{"formula": "HgZn4SeTe4", "sg": "Cm", "case": "at 3 GPa", "xc": "hybrid DFT (HSE06)", "cell length a [Å]": 22.18, "unit cell dimension b [Å]": 4.254, "c [Å]": 6.001, "D_calc [g/cm^3]": 6.400, "average nearest-neighbor distance [Å]": 2.558, "distance from selenium to the closest atom in its first coordination shell [Å]": 2.447}
{"formula": "tetragonal Cu₂Si₂Sr", "sg": "I4/mmm", "case": "P = 16 GPa", "xc": "DFT (PBEsol)", "cell length a [Å]": 3.961, "c [Å]": 9.472, "D_calc [g/cm^3]": 6.052, "average nearest-neighbor distance [Å]": 2.461, "⟨d_NN⟩ (Sr site, 16-fold coordination) [Å]": 3.060}
{"formula": "Sc3AlO", "sg": "Pm-3m", "xc": "DFT (PBEsol)", "cell length a [Å]": 4.342, "D_calc [g/cm^3]": 3.608, "average nearest-neighbor distance [Å]": 2.351}
{"formula": "monoclinic As₂Ca₃CdN₂Zn₂", "sg": "Pm", "xc": "hybrid DFT (HSE06)", "cell length a [Å]": 6.701, "unit cell dimension b [Å]": 3.821, "c [Å]": 7.727, "D_calc [g/cm^3]": 4.747, "average nearest-neighbor distance [Å]": 2.217, "conventional unit cell angle β [degrees]": 106.9}
{"formula": "Ge3Sn2SiN8", "sg": "Pm", "xc": "DFT (r2SCAN)", "cell length a [Å]": 8.160, "unit cell dimension b [Å]": 3.163, "c [Å]": 8.190, "D_calc [g/cm^3]": 5.304, "average nearest-neighbor distance [Å]": 1.834, "conventional unit cell angle β [degrees]": 118.1}
{"formula": "tetragonal Cu₄Hg₅Mn", "sg": "P4/mmm", "case": "(001)-plane biaxial strain: +2.4%", "xc": "DFT (r2SCAN)", "cell length a [Å]": 3.215, "c [Å]": 16.27, "D_calc [g/cm^3]": 12.95, "average nearest-neighbor distance [Å]": 2.783, "distance from mercury to the closest atom in its first coordination shell [Å]": 2.765, "distance from Hg to its farthest first-shell neighbor [Å]": 3.567}
{"formula": "rhombohedral CoPd₃", "sg": "R-3m", "case": "P = 5 GPa", "xc": "DFT (PBEsol)", "cell length a [Å]": 2.678, "c [Å]": 25.85, "D_calc [g/cm^3]": 11.74, "average nearest-neighbor distance [Å]": 2.582, "distance from cobalt to the closest atom in its first coordination shell [Å]": 2.550, "distance from Co to its farthest first-shell neighbor [Å]": 2.678}
{"formula": "triclinic C₉H₆FeO₈", "sg": "P-1", "case": "P = 1 GPa", "xc": "r2SCAN+D3(BJ)", "cell length a [Å]": 6.119, "unit cell dimension b [Å]": 8.659, "c [Å]": 10.21, "D_calc [g/cm^3]": 1.940, "average nearest-neighbor distance [Å]": 1.174, "distance from carbon to the closest atom in its first coordination shell [Å]": 1.083}